DFT results

optB88-vdW//r2SCAN+rVV10 predicts that the reaction Mo(CO)6 → MoC6O6* (in which its C bonds to the surface's O) on monoclinic HfO₂(001) (aminated, bridging NH₂: 3.8 nm⁻², bridging OH: 3.8 nm⁻²) (simulation cell cross-section 1.06 nm²) (remark: not checked against measurements; the slab has a lower form) has a reaction energy with the products still adsorbed, referenced to the separated reactants of -0.16 eV.